We ran r²SCAN on ordered Ge₀.₃₇₅Si₀.₆₂₅ in Fmm2, No. 42 and found that its heat of formation is 0.0 eV atom⁻¹.